First-principles data

rev-vdW-DF2//r²SCAN+rVV10 run on clean (110) surface of tungsten, ZrCl4 adsorbed on a full inhibitor layer of aniline (bound by aniline → C6H6N* + ½ H2; 2.0 per nm²), in-plane cell area 1.48 nm² (remark: not checked against measurements; the reference layer relaxed to a lower form) finished: E_ads of the molecule (negative = bound) = -2.06 eV
r²SCAN+rVV10 run on methylated a-SiO2 slab modeling SiOCH, bearing 2.8 Si-CH3 groups and 1.4 OH groups per nm², (dimethylamino)dimethyl(3,3,3-trifluoropropyl)silane adsorbed, in-plane cell area 1.45 nm² (remark: not checked against measurements; one patch of a glass that a learned potential made; the slab may have a lower form) finished: E_ads of the molecule (negative = bound) = -0.93 eV
RPBE//r²SCAN+rVV10 run on clean (0001) surface of ruthenium, tricarbonyl(cycloheptatriene)molybdenum adsorbed, in-plane cell area 1.01 nm² (remark: not checked against measurements; the adsorbed molecule has a nearly broken bond) finished: E_ads of the molecule (negative = bound) = -1.31 eV
r²SCAN+rVV10 run on clean (111) surface of copper, HfCl4 adsorbed on a full inhibitor layer of trichloro(propyl)silane (bound by Si(nPr)Cl3 → SiC3H7Cl2* + Cl*; 2.0 per nm²), in-plane cell area 1.48 nm² (remark: not checked against measurements; the adsorbed precursor has a lower state, perhaps behind a barrier) finished: E_ads of the molecule (negative = bound) = -0.45 eV